DFT results

LDA gives Ni2GaSb (nickel gallium antimonide) in Pmn2_1, no. 31 a density of states within about 0.2 eV of the Fermi energy of 0.318 states/eV per atom. PBEsol gives intermetallic HfFe2 in Fd-3m, no. 227 (remark: doubtful) a K_0 of 184 GPa. PET-OMat-S (machine-learned potential) gives Co3GaSnS2 (cobalt gallium tin sulfide) in R-3m, no. 166 a mean atomic volume of 14.9 Å3/atom. PBE predicts that Cd2ZnS2Se in P3m1, no. 156 (biaxially strained by +2.25% in the (0001) plane) has a direction-averaged hole mass m_h (harmonic mean) of 0.325 mₑ. PET-OMat-S (machine-learned potential) predicts that ordered InP0.5Sb0.5 in P-4m2, no. 115 ([100]–[001] shear strain: +1.2%) (remark: without LO-TO splitting) has a maximum zone-center phonon frequency (no LO-TO splitting) of 264 1/cm. MEAM (force field) predicts that intermetallic CoCu in P-6m2, no. 187 has a mean atomic volume of 11.6 Å3/atom. PBE predicts that RuCoNiSi6 (ruthenium cobalt nickel silicide) in Imm2, no. 44 (P = 16 GPa) has a density of states within about 0.2 eV of the Fermi energy of 0.304 states/eV per atom. r2SCAN predicts that Cs2PdI6 (cesium palladium iodide) in I4/mmm, no. 139 has a calculated band gap E_g of 0.69 eV.